DFT results

r2SCAN+rVV10 gives the (010) face of Sc2Te3 (Immm) (Sc2Te3 termination above Sc2Te3) a direction-averaged surface stress (tensile positive) of 0.7 N/m.
DFT (r2SCAN) predicts that the (11-20) face of CdAl4P4Se (R3m) (CdAl4P4Se termination above CdAl4P4Se) has a depth of empty surface states below the conduction band minimum of 0.35 eV and a direction-averaged surface stress (tensile positive) of 0.8 N/m.
hybrid DFT (HSE06) predicts that the (112) face of AlVO4 (I-4) (half a layer of O termination above AlV, from the bulk band edges) has an ionization potential (IP) of 9.70 eV.
DFT (r2SCAN) gives Y4C7 (P21/c) an E_form of -0.45 eV/atom.
r2SCAN+rVV10 with HSE06 band edges gives the point defect V_In in In2Se2S (I4_1md) (remark: further charges may be stable) an unpaired-electron count n_unp at a net charge of +1 of 0.00, an unpaired-electron count n_unp at a net charge of -1 of 0.00, an unpaired-electron count n_unp at a net charge of -2 of 1 and an unpaired-electron count n_unp at a net charge of -3 of 0.00.
DFT (r2SCAN) gives the (01-15) face of delafossite SmCuO2 (half a layer of Cu termination above SmO2) (remark: 4f levels left out) a calculated band gap energy at the crystal face of 1.97 eV.
PBE0 gives the Mg_Si-Al_Si complex in alpha-quartz SiO2 (remark: Al_Si–Mg_Si(-3) may not be converged) a (2−/3−) level relative to the valence band maximum of 5.32 eV.
DFT (r2SCAN) gives the (021) face of GdBiO4 (C2/c) (half a layer of O termination above O, half a layer of O and O, from the bulk band edges) an ionization potential (IP) of 6.52 eV.
DFT (r2SCAN) predicts that the (111) face of B2 FeRh (half a layer of Fe termination above Rh) has a surface energy per unit area of 2.44 J m⁻².
DFT (r2SCAN) gives the (100) face of SrMgB2O5 (P2_1/c) (O termination above O and MgB) a surface energy per unit area of 0.64 J m⁻².
r2SCAN+U predicts that the (101) face of SrMnO(BO3) (Pnma) (O (out of SrO3) termination above B, SrO2 (out of SrO3) and Sr, from the bulk band edges) has an ionization potential (IP) of 4.53 eV.
DFT (r2SCAN) gives the (01-12) face of GaRuF6 (R-3) (F termination above 2 F) an energy of filled surface states above the top of the valence band of 0.47 eV, a depth of empty surface states below the conduction band minimum of 0.11 eV and a direction-averaged surface stress (tensile positive) of 0.5 N/m.